Calculated properties

We ran r²SCAN+rVV10 on the etch step (*Ge)2(*GeH)GeF + HF(g) → (*Ge)2GeF2 + *GeH2 (HF breaking the Ge-Ge dimer bond) on Ge(100)-(2×1), with one H on each dimer atom (1.28 nm² cell) and found that its ΔE_ZPE, adsorbed reactant to TS is -0.07 eV. We ran r²SCAN with semicore states on an In atom (bonded to 5 O at 2.09 to 2.24 Å) in amorphous In-Ga-Zn oxide (In:Ga:Zn = 10:1:1) (defect-free, quenched sample 6) (remark: such values missed their lab check, which had only other elements; a learned potential made the glass) and found that its ¹¹⁵In quadrupolar coupling constant C_Q is 356 MHz. We ran r²SCAN with semicore states on a Ga atom (bonded to 4 O at 1.81 to 1.86 Å) in a-InGaO (In:Ga = 1:2) (melt-quench model no. 8, without defects) (remark: such values missed their lab check; a learned potential made the glass) and found that its ⁷¹Ga quadrupole coupling constant (C_Q) is 15.2 MHz. We ran GGA-PBEsol on grain-boundary diffusion of W along the (10-13)[1-210] symmetric tilt boundary of hcp Ru (remark: the same calculation in r2SCAN missed its lab check) and found that its relative stability of substitutional W (energy above the lowest-energy W state there) is 0.00 eV and its relative energy of the substitutional W–vacancy pair on Ru sites, referenced to the most stable W state there is 2.19 eV. We ran GGA-PBEsol on polar o-ZrO2 co-doped on the cation sublattice with Sr (6.25%) and W (6.25%) (cell relaxed to zero stress, single Zr28Sr2W2O64 SQS, all units switched together through Pbcm, oxygen penetrating the cation planes) (remark: the same calculation in r2SCAN+rVV10 missed its lab check; real films switch at far lower fields) and found that its intrinsic coercive field for forward switching, from the steepest slope of the energy path is 14.8 MV/cm and its intrinsic coercive field for backward switching, from the steepest slope of the energy path is 14.6 MV/cm. We ran HSE06 ΔSCF on r²SCAN+rVV10 geometries on an N atom (bonded to N and C, and to Hf of the surface) of intact adsorbed benzotriazole on fluorinated (-111) surface of monoclinic HfO2 with 18.3 F atoms per nm² (surface concentration Γ = 0.76 nm⁻²) (remark: its lab check passed, but had no case like this; the surface is metastable, as it has a lower form; a bond of the surface opens) and found that its N 1s BE (vs. E_vac of the adsorbate-free surface, one-point calibration to experiment) is 407.32 eV. We ran optB88-vdW//rev-vdW-DF2 on SiHCl2/PtSi(011) (b < a < c setting, Si-terminated) with 15.8 Si/nm² preadsorbed (supercell area of 1.58 nm²) (remark: the same calculation in rev-vdW-DF2 missed its lab check on clean surfaces; the surface itself rearranges; the layer rearranges into a higher form than its reference, and a lower one may exist; the search may have missed a lower arrangement of the layer) and found that its formation energy relative to HCl(g), SiH4(g) and H2(g) is -2.64 eV and its coverage-induced change in adsorption energy from the clean surface (positive if weaker) is 0.08 eV. When wz-AlN with Zr and compensating vacancies on 6.25% and 2.08% of the cation lattice sites, respectively ((0001) epitaxial film, 0% biaxial strain, alloy modeled by one Al44Zr3N48 SQS, polarization reversal of 48 formula units along the lowest path found without constraints) is calculated with HSE06 on r²SCAN+rVV10 geometries (remark: not checked against measurements), the activation barrier for ferroelectric switching is 78.4 meV per formula unit. When an isolated Mn atom adsorbed at the B-type ledge of Zn(0001) (triangular microfacet geometry) is calculated with r²SCAN+rVV10 (remark: this method missed its lab check on metal adatoms; probably depends on the cell's size; one such structure, met by chance), the adsorption energy from the free atom, once it has entered or rearranged the surface is -2.811 eV. When S on C's site next to a vacancy of Si in 4H-SiC (P63mc) (on the hexagonal site of Si and the quasi-cubic site of C, net spin 1 μB at charge +1 and 2 μB at charge 0) is calculated with r²SCAN (remark: the spin is unsure; may be a broken-symmetry spin state; such values missed their lab check), the Franck–Condon energy E_FC in final charge state +1, from the ground-state geometry of initial charge state 0 is 0.28 eV, the Huang–Rhys factor in charge state +1, starting from the geometry of charge state 0 is 4.4, the effective phonon frequency ħΩ for charge state +1 in the +1/0 configuration coordinate diagram is 53 meV, the Franck–Condon energy E_FC in final charge state 0, from the ground-state geometry of initial charge state +1 is 0.25 eV, the Huang–Rhys factor in charge state 0, starting from the geometry of charge state +1 is 4.0 and the effective phonon frequency ħΩ for charge state 0 in the +1/0 configuration coordinate diagram is 50 meV. We ran DD-r²SCAN on an iron-on-gallium substitution adjacent to a silicon-on-gallium substitution in wurtzite GaN (P6_3mc) (most stable geometry for each charge state) (remark: not checked against measurements) and found that its trap level E_t − E_v (0/+1) is 2.54 eV, its pressure coefficient of ε(+1/0) − E_V is 8 meV/GPa and its d[E_C − ε(+1/0)]/dP is 29 meV/GPa. When interstitial gold in YAG (Y3Al5O12) is calculated with r²SCAN with HSE06 band edges (remark: a lower state may be missing; spin-orbit coupling matters here, and is left out; less sure for a partly filled d or f shell; an unsure finite-size correction; the host's gap may be too narrow), the trap level E_t − E_v (+1/+3) is 1.65 eV and the trap depth E_c − E_t (+1/+3) is 4.60 eV. We ran r²SCAN on an ordered alloy with Sn substituting for 1 of 8 Ga atoms in GaAs (F-43m) (electrically neutral F-43m cell of Ga7SnAs8, tensile test along [111], fully relaxed apart from the imposed strain) and found that its volumetric strain at a tensile strain of 1% is 0.4 %, its volumetric strain at a tensile strain of 2.5% is 1.1 %, its volumetric strain at a tensile strain of 5% is 2.5 %, its volumetric strain at a tensile strain of 7.5% is 4.1 %, its volumetric strain at a tensile strain of 10% is 5.9 % and its volumetric strain at a tensile strain of 12.5% is 7.7 %. We ran TASK on r²SCAN geometries on the R3m phase of InGaZnO4 with titanium impurities occupying 4% of the indium lattice sites (4.9×10²⁰ per cm³) (crystalline, Ga and Zn in distinct layers, ordered neutral dopants, lattice constants fixed at pristine r2SCAN values, SOC neglected) (remark: not checked against measurements; dopant states pin the Fermi level, so the carrier count is an estimate) and found that its rigid-band E_F − E_CBM of the pure host at equal electron concentration is 0.646 eV and its D(E_F) for rigid bands of the pure host at matched electron density is 1.1e+21 per eV per cm³. We ran r²SCAN+rVV10 on the band of the up-and-down vibration of H bonded to three Rh (4 modes per cell) at the reacting site after the step SiH3* → SiH2* + H* (earlier: SiH4 dissociates at its bond to H) on bare Rh(111) (1.0 nm² cell) (remark: such values missed their lab check in r2SCAN+rVV10; two H had left the Si atom beforehand, which the equation doesn't show; the product may have lower forms) and found that its intensity-weighted average harmonic wavenumber is 1166 1/cm and its vibrational wavenumber in the harmonic approximation with hydrogen exchanged for deuterium is 826 1/cm. When the reaction Si3H8(g) + H* → Si2H5* + SiH4(g) (exchange with a surface group; the molecule's Si atom gives one of its own H atoms to the leaving group, and takes the surface's) at a surface Si atom on (111)-oriented Si surface capped with H atoms (cell area 1.15 nm²) is calculated with transition-state theory on rev-vdW-DF2//r²SCAN+rVV10 (remark: not checked against measurements), the decadic logarithm of the rate of passage over the barrier (s⁻¹ per empty site) starting from gas at 1 Torr and 400 °C is -8.2, the decadic logarithm of the rate of passage over the barrier (s⁻¹ per empty site) starting from gas at 1 Torr and 600 °C is -5.9, the decadic logarithm of the rate of passage over the barrier (s⁻¹ per empty site) starting from gas at 1 Torr and 800 °C is -4.5, the decadic logarithm of the rate of passage over the barrier (s⁻¹ per empty site) starting from gas at 1 Torr and 1000 °C is -3.4, the log_10 k(400 °C) for barrier crossing by the adsorbed reactant (k in s⁻¹) is 0.4 and the log_10 k(600 °C) for barrier crossing by the adsorbed reactant (k in s⁻¹) is 3.0. When a gain peak (mostly the O-H stretch of hydrogen-bonded OH bonded to Si; the higher in wavenumber of 2 such) in the infrared difference spectrum (after less before, reacting groups only, field normal to the surface, 20 cm-1 line width) of the step O-H* + SiMe3(OEt) → O-SiMe2(OEt)* + CH4 on amorphous SiO2 with 4.1 OH/nm² (1.5 nm² surface cell) is calculated with r²SCAN+rVV10 (remark: not checked against measurements; one small patch, and a learned potential made the glass; the product may have lower forms), the infrared intensity per cell of a single line as high as the gain peak is 12 km/mol. We ran binary-encounter-Bethe (BEB) theory on G0W0 levels//ωB97X-D3(BJ) on gaseous TaCl5(AsH3) (name: (arsine)pentachlorotantalum) (remark: not checked against measurements) and found that its electron-impact total ionization cross section (TICS) at 100 eV is 25.7 Å², its electron-impact total ionization cross section (TICS) at 200 eV is 19.6 Å², its electron-impact total ionization cross section (TICS) at 500 eV is 11.1 Å² and its electron-impact total ionization cross section (TICS) at 1000 eV is 6.65 Å². We ran r²SCAN on HSE06 geometries on a chromium-on-aluminum substitution in alpha-Al2O3 (R-3c) (charge +2, spin 1/2, about C1 symmetry, nucleus: O with 1 Cr at 1.82 Å and 3 Al at 1.92 to 2.07 Å, 1.82 Å from the atom with the most spin) and found that its site spin magnetisation (Voronoi-cell integration) is 0.033 electrons. When the band of the skeletal bend at N bonded to two C and two Mo (mixed with the rock of CH3 bonded to N; the higher in wavenumber of 2 such; one mode per cell) at the reacting site after the step SiMe3(NMe2) → SiMe3* + NMe2* on pristine Mo(110) (1.1 nm² surface cell) is calculated with r²SCAN+rVV10 (remark: the product may have lower forms), the weight of the assigned motion in the band is 50 %. When a Ga atom (bonded to 4 O at 1.82 to 1.95 Å; 3.2 Å from the defect's centre; 3.3 Å into the amorphous InGaZnO4 from the interface) at an O vacancy with 2 N in place of 2 O beside it (charge +2; 1.1 Å into the amorphous InGaZnO4 from the interface) in a stack of amorphous InGaZnO4 with an amorphous SiO2 overlayer is calculated with PBEsol ΔSCF on HSE06 geometries (remark: atoms' shifts narrowly missed their lab check; one small model of the interface; includes a wider rearrangement of the stack; an unsure alignment), the core-level shift (CLS) of Ga 2p from its mean binding energy inside the pristine (defect-free) amorphous InGaZnO4 is 0.54 eV, the Ga 2p initial-state shift with respect to the average binding energy in the interior of the amorphous InGaZnO4 without the defect is 0.58 eV and the Ga 2p binding energy shift arising from final-state effects, relative to the average line inside the amorphous InGaZnO4 in the absence of the defect is -0.04 eV. When a manganese-on-silicon substitution in orthorhombic Ni2Si (Pnma) (chemical potentials bounded by the elemental phases or spontaneous vacancy formation, competing compounds not considered) is calculated with r²SCAN (remark: not checked against measurements), the defect formation energy of dissolved Mn, Ni-rich chemical potentials, bulk Mn reference is -0.49 eV and the defect formation energy of dissolved Mn, Si-rich chemical potentials, bulk Mn reference is 1.10 eV. When an O atom (bonded to 2 Ga and 2 Zn at 1.86 to 2.14 Å) in amorphous indium gallium zinc oxide with an atomic ratio of In:Ga:Zn = 1:4:1 (melt-quench model no. 6, without defects) is calculated with r²SCAN with semicore states (remark: such values missed their lab check; a learned potential made the glass), the C_Q(¹⁷O) is 3.31 MHz. When an ordered monolayer of the alkyne C14H26 (R-C≡CH → RCC* + ½ H2, R = dodecyl) on clean nickel (111) surface (3.85 × 10¹⁴ molecules/cm², 1 per cell) is calculated with BEEF-vdW on rev-vdW-DF2 geometries (remark: this kind of calculation missed its lab check; such changes were mostly too negative), the work function difference (coated minus uncoated) is -1.24 eV.